Simulation summary

Task: estimate the DFT (r2SCAN) result for tetragonal ordered NiPtGe0.5Si0.5 [P4mm].
Answer: shear modulus 63.7 GPa, Young's modulus 174 GPa, Poisson ratio 0.37, density 12.8 g/cm³, hydrostatic bulk modulus 214 GPa and universal anisotropy index 0.33

Q: What does DFT (r2SCAN) give for monoclinic yttrium zirconium silicide (Y2Zr3Si4) [P21/c]?
A: The interband ε2 (3 eV) is 13 and the interband ε2 (5 eV) is 10.

Task: estimate the r2SCAN+rVV10 result for KBiTe2 [R-3m].
Answer: distance to the next valence band 0.07 eV

Task: estimate the r2SCAN+rVV10 result for Ag2PoSe3 [C2/c].
Answer: field gradient Vzz (Po) 10.5 ×10²¹ V/m² and field gradient's asymmetry (Po) 0.84

Q: What does DFT (r2SCAN) give for orthorhombic SrFe2AsN [Cmcm]?
A: The elastic constant (C44) is 71.0 GPa, the elastic constant (C55) is 85.4 GPa and the elastic constant (C66) is 64.4 GPa.

Q: What does DFT (r2SCAN) give for orthorhombic Sc-Zn-Al compound Sc2ZnAl3 [Fmmm]?
A: The absorption of a small sphere in water (400 to 700 nm) is 15 μm²/μm³ and the absorption of a small sphere in water (700 to 1350 nm) is 5.5 μm²/μm³.

Q: What does DFT (r2SCAN) give for NiRhPt [Cm]?
A: The states at the Fermi level per eV per atom of its element (Ni 3d) is 1.13, the states at the Fermi level per eV per atom of its element (Rh 4d) is 1.31 and the states at the Fermi level per eV per atom of its element (Pt 5d) is 0.76.

Task: estimate the DFT (r2SCAN) result for triclinic TlInAs2O7 [P-1].
Answer: distance to the next valence band 0.00 eV

Task: estimate the DFT (r2SCAN) result for Li2RhGa [F-43m].
Answer: shear modulus 37.9 GPa, Young's modulus 99.8 GPa, Poisson ratio 0.32, density 5.91 g/cm³, hydrostatic bulk modulus 90.3 GPa and universal anisotropy index 2.1

Task: estimate the hybrid DFT (HSE06) result for trigonal CuGaTe2 (copper gallium ditelluride) [P3m1].
Answer: calculated band gap with spin-orbit coupling 0.00 eV
Measurements on CuGaTe2 (phase not stated) find a band gap of 1.23 eV (298 K, direct).

Task: estimate the r2SCAN+U result for LiSnVCl6 [P-31c].
Answer: volume 24 Å³/atom

Q: What does DFT (r2SCAN) give for triclinic Na2Cr2O7 (sodium dichromate(VI)) [P-1]?
A: The electron mass (at 20° from [1−10]) is 13 m_e, the electron mass (at 16° from [110]) is 39 m_e and the electron mass (at 12° from c) is 42 m_e.

Task: estimate the DFT (r2SCAN) result for hexagonal lithium barium copper phosphide (LiBa2CuP2) [P-6m2].
Answer: electron density of states mass 1.3 m_e, effective density of conduction states at 300 K 3.6e+19 per cm³, distance to the next conduction band 0.08 eV, hole mass 0.39 m_e, hole density of states mass 0.74 m_e and effective density of valence states at 300 K 1.6e+19 per cm³

Task: estimate the DFT (r2SCAN) result for orthorhombic Ti3Ni4Ge2Si2 [Immm].
Answer: interband ε2 (0.5 eV) 66, interband ε2 (0.75 eV) 36, interband ε2 (1 eV) 29, interband ε2 (1.25 eV) 29, interband ε2 (1.5 eV) 24 and interband ε2 (2 eV) 26

Task: estimate the DFT (r2SCAN) result for tetragonal Zr-Ni-Al compound ZrNi12Al3 [P4/mmm].
Answer: plasma frequency 2.85 eV, rms Fermi velocity 2.47 ×10⁵ m/s, resistivity times mean free path 19.3 ×10⁻¹⁶ Ω m², lowest plasma frequency 2.11 eV, highest plasma frequency 3.15 eV and resistivity times mean free path along best axis 15.7 ×10⁻¹⁶ Ω m²

Task: estimate the DFT (r2SCAN) result for CaWN3 [C2/m].
Answer: cohesive energy with spin-orbit coupling 5.63 eV/atom

Q: What does DFT (r2SCAN) give for HoHg3 [P63/mmc]?
A: The interband ε2 (3 eV) is 9.9 and the interband ε2 (5 eV) is 5.3.

Task: estimate the DFT (r2SCAN) result for Mg3NbFe8 [R3m].
Answer: volume 14 Å³/atom

Q: What does r2SCAN+rVV10 give for orthorhombic MnSn2SbS5 [Cmc21]?
A: The mean Bader basin volume (Mn) is 11.7 Å³, the mean Bader basin volume (Sn) is 23.0 Å³, the mean Bader basin volume (Sb) is 21.1 Å³ and the mean Bader basin volume (S) is 26.8 Å³.

Task: estimate the DFT (r2SCAN) result for monoclinic Sr-Au-Zn compound Sr2AuZn [P21/m].
Answer: bulk modulus 33 GPa

Q: What does DFT (r2SCAN) give for orthorhombic manganese uranium selenide (MnUSe3) [Cmcm]?
A: The formation energy is -1.3 eV/atom.

Task: estimate the DFT (r2SCAN) result for tetragonal scandium nickel arsenide (ScNi5As) [P4/mmm].
Answer: nearest neighbours (Ni–As) 2.32 Å, nearest neighbours (Ni–Ni) 2.61 Å and nearest neighbours (Sc–Ni) 2.61 Å

Q: What does r2SCAN+U shifted to the HSE06 gap give for monoclinic lithium cobalt manganese oxide (Li3CoMnO6) [C2]?
A: The refractive index at long wavelengths is 2.63, the electronic permittivity is 6.93, the refractive index at 589 nm is 3.23, the birefringence at long wavelengths is 0.396, the birefringence at 589 nm is 0.895 and the onset of direct absorption at 1 per μm is 1.81 eV.

Task: estimate the DFT (r2SCAN) result for orthorhombic yttrium chromium carbide (Y3CrC3) [Cmcm].
Answer: volume 16 Å³/atom

Task: estimate the DFT (r2SCAN) result for orthorhombic BaHfS3 (barium hafnium sulfide) [Pnma].
Answer: gap slope with pressure -48.0 meV/GPa, calculated gap slope with log volume 2.58 eV, calculated least direct gap slope with log volume 2.58 eV and hydrostatic bulk modulus 53.8 GPa

Task: estimate the DFT (r2SCAN) result for Sr2ScAu4Ga3 [P-4m2].
Answer: width of hyperbolic range 0.00 eV and mean interband ε2 from 800 to 2500 nm 40

Q: What does r2SCAN+rVV10 give for triclinic BaSr2Ge3S9 [P-1]?
A: The mean Bader basin volume (Ba) is 28.1 Å³, the mean Bader basin volume (Sr) is 19.3 Å³, the mean Bader basin volume (Ge) is 12.8 Å³ and the mean Bader basin volume (S) is 31.3 Å³.

Task: estimate the DFT (r2SCAN) result for orthorhombic rubidium copper magnesium fluoride (RbCuMgF6) [Imma].
Answer: mean Bader charge (Rb) 0.94 e, mean Bader charge (Cu) 1.78 e, mean Bader charge (Mg) 1.79 e and mean Bader charge (F) -0.75 e

Task: estimate the DFT (r2SCAN) result for ZrAu5 [P-62m].
Answer: states at the Fermi level per eV per atom of its element (Zr 4d) 1.68 and states at the Fermi level per eV per atom of its element (Au 5d) 0.14

Q: What does hybrid DFT (HSE06) give for cubic zinc platinum oxide (ZnPt12O16) [Fm-3]?
A: The calculated band gap with spin-orbit coupling is 0.00 eV.

Task: estimate the DFT (r2SCAN) result for trigonal La-Pd-Au-Sn compound LaPdAuSn [P-3m1].
Answer: interband ε2 (3 eV) 11 and interband ε2 (5 eV) 8.7

Q: What does DFT (r2SCAN) give for orthorhombic MoPt2GeSi2 [Pmc21]?
A: The resistivity times mean free path along worst axis is 54.2 ×10⁻¹⁶ Ω m².